* rhombohedral Be2PI (R3m, No. 160), 2D form, 2L: PBEsol+SOC (remark: doubtful) valence band maximum below the vacuum level 5.24 eV
* monoclinic HfTiO4 (P2_1/c, No. 14), (001) facet, t_film = 10.4 Å: WC valence band maximum below the vacuum level 6.62 eV
* rhombohedral BiSbSeTe2 (R3m, No. 160), 2D form, 1-layer slab: PBE+D3 (remark: doubtful) valence band maximum below the vacuum level 5.19 eV
* 1T-SnSe2 (P-3m1, No. 164), 2D form, 4L: PBE+D3(BJ) valence band maximum below the vacuum level 5.85 eV
* monoclinic Pb6S3SeTe2 (C2/m, No. 12), (100) facet, t_film = 6.6 Å: r2SCAN valence band maximum below the vacuum level 4.57 eV
* thortveitite-type In2Ge2O7 (C2/m), (110) surface, 5.3 Å film: PBE valence band maximum below the vacuum level 7.40 eV
* orthorhombic CsI3 (Pnma, No. 62), (001) facet, t_film = 10.1 Å: PBEsol valence band maximum below the vacuum level 5.90 eV
* LiBaBi (P-62m), (10-10) surface, 21.8 Å film: PBE valence band maximum below the vacuum level 2.62 eV
* monoclinic Sb2S3 (C2/m, No. 12), 2D form, 2L: SCAN valence band maximum below the vacuum level 6.06 eV
* rhombohedral PbTiBr6 (R3, No. 146), 2D form, 4L: rSCAN (remark: doubtful) valence band maximum below the vacuum level 7.23 eV
* rhombohedral Ga4AlP4As (R3m, No. 160), (11-20) facet, t_film = 5.8 Å: PBEsol valence band maximum below the vacuum level 5.38 eV
* alpha-quartz SiO2, (0001) facet, t_film = 5.5 Å: PBEsol valence band maximum below the vacuum level 8.25 eV [experimental value: SiO2 (amorphous): ionisation energy = 9.4 eV]